Simulation summary

crystal; space group; case; theory; remark; result
Sc2InN3; P4/mmm; neutral In vacancy, 48-atom cell; DD-r2SCANH; -; "theoretical gap between filled and empty levels 0.000 eV; largest spin moment on one atom 0.214 μB"
MgNb2Rh3; P4/mmm; (110) surface, 8.3 Å film; HISS; -; theoretical band gap 0.00 eV
Ba2As; -; (100) film, about 10 Å thick, with Sr for the outermost Ba; HISS+SOC; -; work function 1.98 eV
tetragonal CaLa3In12; P4/mmm, no. 123; -; SOGGA11; -; density of states within about 0.4 eV of the Fermi level 0.475 states/eV per atom
orthorhombic ordered Mg0.2Cd0.2Hg0.6Te(010) slab; Imm2, no. 44; 6.9 Å thick layer; DFT-HSE06; -; electron affinity 3.84 eV
ZnSnF6; R-3; Ga substituting for Sn, 1 in 4; HSEsol; doubtful: the run may have ended in a false, metastable or unconverged electronic or spin state; "theoretical widest gap near the Fermi level 5.689 eV; theoretical gap between filled and empty levels 0.000 eV"
tetragonal Sc2RhGa8; P4/mmm, no. 123; neutral Ga monovacancy (site 1 of 3), 33-atom supercell, elemental reference states; DFT-r2SCAN; -; formation energy 0.66 eV
NaGaO2; I-42d; Li substituting for Na, 1 in 8; DFT-HSE06; doubtful: it includes the strain energy of another functional's geometry; substitution energy -0.26 eV